formula	symmetry	functional	static dielectric constant	experimental value
trigonal AgCrF<sub>6</sub>Zn	No. 163	r²SCAN+U and HSE06	6	-
fergusonite NbO<sub>4</sub>Y	No. 15	DFT-r2SCAN	20	-
monoclinic HgSe<sub>3</sub>Zn<sub>2</sub>	No. 9	r²SCAN and r²SCAN+rVV10	13	-
cryolite-type Cl<sub>6</sub>Na<sub>3</sub>Sc	-	DFT-r2SCAN	10	-
monoclinic Ga<sub>2</sub>S<sub>2</sub>Se	No. 9	DFT-r2SCAN	10	-
GeSe	R3m	DFT-r2SCAN	39	-
BiMgVO5	P21/c	DFT-r2SCAN	16	-
orthorhombic C<sub>3</sub>GdNa<sub>3</sub>O<sub>9</sub>	No. 40	r²SCAN and HSE06	7	-
monoclinic BiInS	No. 12	r²SCAN and r²SCAN+rVV10	14	-
orthorhombic Ca(SCN)<sub>2</sub>·2H<sub>2</sub>O	No. 62	r²SCAN and r²SCAN+rVV10	6	-
Ca4IrO6	R-3c	PBEsol+U	19	-
rhombohedral Ca<sub>3</sub>LiO<sub>6</sub>Sb	No. 167	DFT-r2SCAN	16	-
monoclinic MoO<sub>3</sub>	No. 7	r²SCAN and r²SCAN+rVV10	32	MoO3 (Pnma): static permittivity 35 (298 K)
monoclinic Ge<sub>4</sub>O<sub>9</sub>Sn	No. 5	DFT-r2SCAN	20	-
hexagonal AsNa<sub>3</sub>	No. 194	DFT-r2SCAN	13	-
rhombohedral FeMn<sub>2</sub>NbO<sub>6</sub>	No. 146	r²SCAN+U and HSE06	28	-
Li3BS3	Pnma	DFT-r2SCAN	7	-
RbVO2(SO4)·3H2O	P21	DFT-r2SCAN	6	-
monoclinic AlO<sub>4</sub>W	No. 14	r²SCAN+U and HSE06	27	-
tetragonal BiIn<sub>2</sub>S<sub>4</sub>	No. 126	r²SCAN and r²SCAN+rVV10	15	-
tetragonal Al<sub>2</sub>GeN<sub>4</sub>Zn	No. 121	DFT-r2SCAN	9	-
Cs2SiAs2	Ibam	r²SCAN and r²SCAN+rVV10	9	-
orthorhombic CaLu<sub>2</sub>O<sub>4</sub>	No. 63	DFT-r2SCAN	20	-
BaAg2MgV2O8	P-3	DFT-r2SCAN	15	-
orthorhombic BaO<sub>3</sub>Zr	No. 74	DFT-r2SCAN	53	BaO3Zr (perovskite, Pm-3m): static permittivity 40 (ceramic)
CuC3N3H4Br	P-1	r²SCAN and r²SCAN+rVV10	4	-
BaSrMn2O5	P4/mmm	r²SCAN+U and HSE06	18	-
monoclinic Cr<sub>2</sub>O<sub>13</sub>P<sub>4</sub>	No. 14	r²SCAN+U and HSE06	6	-
tetragonal Ag<sub>2</sub>MgS<sub>4</sub>Ti	No. 82	DFT-r2SCAN	10	-
trigonal Ca<sub>2</sub>S<sub>3</sub>Sn	No. 164	DFT-r2SCAN	41	-
olivine-type GeMgMnO<sub>4</sub>	-	r²SCAN+U and HSE06	9	-
CsHg5Cl11	C2/m	r²SCAN and r²SCAN+rVV10	12	-